DFT results

compound, symmetry, case, method, result
ordered Sn0.5Ge0.5Sc2S4, R3m, -, PET-MAD-S 1.6 (machine-learned potential), volume 23 Å³ per atom
Sn3Br4I2, P-3m1, "+2% biaxial strain in the (0001) plane, other dimensions held", HSE06 hybrid DFT, calculated VBM–CBM gap 2.7 eV